r2SCAN+U run on CaCuSe2O6 (space group C2/c, monoclinic) finished: cell volume per atom = 14.2 Å^3/atom